bixbyite In2O3 in Ia-3, Ge on In's site next to N on O's site, charge +1, spin 1/2, on the In site with 6 O at a mean 2.18 Å, about C1 symmetry, nucleus: In with 5 O at 2.10 to 2.26 Å and 1 N at 2.50 Å, 2.5 Å from the atom with the most spin
functional: HSE
remark: this charge is never the stable one
CQ(¹¹⁵In): -181 MHz
EFG asymmetry (Vxx − Vyy)/Vzz: 0.44
integrated spin magnetization in the atom's Voronoi volume: 0.012 electrons
PAW-sphere s spin population of the atom: -0.007 electrons
atomic p spin population ρp (PAW sphere): 0.002 electrons
integrated d spin density inside the atomic PAW sphere: 0.012 electrons

InGaZnO4 in P2/m, interstitial N, Ga and Zn ordered in rows, charge +1, spin 1, about Cs symmetry, nucleus: In with 6 O at 2.10 to 2.31 Å, 2.95 Å from the atom with the most spin
functional: DD-PBE0 on HSE06 geometries
remark: this charge is never the stable one
CQ(¹¹⁵In): 207 MHz
integrated spin magnetization in the atom's Voronoi volume: 0.007 electrons